| crystal | space group | system | functional | remark | defect formation energy [eV] |
|---|---|---|---|---|---|
| TiWB2 | Amm2, No. 38 | V_B⁰ (site 1 of 2), 28-atom cell, from the pure elements | HSE06 | doubtful: it includes the strain energy of another functional's geometry | 3.20 |